{"formula": "monoclinic HfO2", "sg": "P21/c", "case": "interstitial B, in its lowest form at each charge", "xc": "HSE06 hybrid DFT", "remark": "not checked against measurements", "CTL (+3/+1) referenced to the valence band edge, cell volume changed hydrostatically by -1.5% [eV]": 3.892, "CTL (+3/+1) referenced to the valence band edge, cell volume changed hydrostatically by +1.5% [eV]": 3.940, "ε(+3/+1) − E_VBM at -2% biaxial (001) strain [eV]": 4.078, "ε(+3/+1) − E_VBM at +2% biaxial (001) strain [eV]": 3.809, "ε(+3/+1) − E_VBM under [100] uniaxial stress at -1% strain [eV]": 3.975, "ε(+3/+1) − E_VBM under [100] uniaxial stress at +1% strain [eV]": 3.843}